First-principles data

| compound | system | theory | remark | shortest pseudocubic lattice parameter [Å] | length of the middle pseudocubic axis [Å] | longest pseudocubic axis [Å] |
|---|---|---|---|---|---|---|
| antipolar orthorhombic (Pbca) HfO2 with Ce on 12.5% of the cation sites, with the dopants filling adjacent cation planes in turn, normal to the polar phase's b axis | stress-free, Hf28Ce4O64 cell | PBEsol | - | 5.056 | 5.099 | 5.250 |
| m-HfO2 (P21/c) | clamped to the polar phase's (101) plane at +2% biaxial strain, in its own lowest orientation | r²SCAN | not checked against measurements | 4.996 | 5.119 | 5.130 |
| antipolar Pbca ZrO2 co-doped with 3.12% La and 3.12% Al on the cation sublattice and charge-compensated by 1.56% vacancies on the O sublattice | stress-free, one quasi-random Zr30LaAlO63 cell | r²SCAN | not checked against measurements | 5.046 | 5.105 | 5.262 |
| monoclinic (P21/c) ZrO2 with Sr on 3.12% of the cation sites and compensating vacancies on 1.56% of the O sites | clamped to the polar phase's (001) plane at -2% biaxial strain, in its own lowest orientation, one quasi-random Zr31SrO63 cell | r2SCAN+rVV10 | not checked against measurements | 4.965 | 5.176 | 5.372 |
| In,Nb co-doped antipolar orthorhombic Pbca ZrO2 with 12.5% In and 12.5% Nb on the cation sites | stress-free, one quasi-random Zr24In4Nb4O64 cell | PBEsol | not checked against measurements | 5.009 | 5.068 | 5.236 |
| P42/nmc-phase ZrO2 whose cation sites are 3.12% Ba and whose O sites are 1.56% vacant, the vacancies compensating the dopant | clamped to the polar phase's (111) plane at +3% biaxial strain, in its own lowest orientation, one quasi-random Zr31BaO63 cell | r2SCAN+rVV10 | not checked against measurements; the tetragonal cell is distorted, and is tetragonal only on average | 5.146 | 5.198 | 5.257 |
| Al:ZrO2 in the antipolar Pbca phase, 18.8 cation% Al, with compensating V_O on 4.69% of O sites | stress-free, one quasi-random Zr26Al6O61 cell | LDA | not checked against measurements | 4.958 | 4.986 | 5.106 |
| monoclinic (P21/c) HfO2 with Al on 6.25% of the cation sites, Si on 3.12% of the cation sites and compensating vacancies on 1.56% of the O sites | stress-free, one quasi-random Hf29Al2SiO63 cell | r²SCAN | not checked against measurements | 5.104 | 5.117 | 5.318 |
| HfO2:B (6.25 cat%) in the monoclinic P21/c phase with compensating V_O on 1.56% of sites | stress-free, one quasi-random Hf30B2O63 cell | r2SCAN+rVV10 | not checked against measurements | 5.100 | 5.133 | 5.302 |
| Ti-doped tetragonal HfO2 (P42/nmc) with 6.25% of the cation sites substituted | clamped to the polar phase's (111) plane at -1% biaxial strain, in its own lowest orientation, one quasi-random Hf30Ti2O64 cell | LDA | not checked against measurements; the tetragonal cell is distorted, and is tetragonal only on average | 5.011 | 5.012 | 5.126 |
| HfO2:Al (12.5 cat%) in the monoclinic P21/c phase with compensating V_O on 3.12% of sites | stress-free, one quasi-random Hf28Al4O62 cell | PBEsol | not checked against measurements | 5.029 | 5.142 | 5.214 |
| tetragonal (P42/nmc) HfO2 with Y on 12.5% of the cation sites and Nb on 12.5% of the cation sites | stress-free, one quasi-random Hf24Y4Nb4O64 cell | PBEsol | not checked against measurements | 5.079 | 5.096 | 5.162 |
| cerium-doped o-Hf0.5Zr0.5O2 (Pbcn), dopant content 6.25% of cation sites | clamped to the polar phase's (001) plane at -3% biaxial strain, in its own lowest orientation, one quasi-random Hf15Zr15Ce2O64 cell | r2SCAN+rVV10 | not checked against measurements | 4.915 | 5.112 | 5.779 |
| antipolar orthorhombic Pbca HfO2 with a cerium cation fraction of 12.5% | stress-free, one quasi-random Hf28Ce4O64 cell | r2SCAN+rVV10 | - | 5.053 | 5.103 | 5.260 |
| tetragonal (P42/nmc) ZrO2 with Sc on 6.25% of the cation sites and compensating vacancies on 1.56% of the O sites | clamped to the polar phase's (001) plane at 0% biaxial strain, in its own lowest orientation, one quasi-random Zr30Sc2O63 cell | r2SCAN+rVV10 | not checked against measurements | 5.060 | 5.073 | 5.260 |
| antipolar Pbca phase of HfO2 with 12.5% cation-site Al and 6.25% anion-site F substitution | stress-free, one quasi-random Hf28Al4O60F4 cell | r2SCAN+rVV10 | not checked against measurements | 4.982 | 5.020 | 5.206 |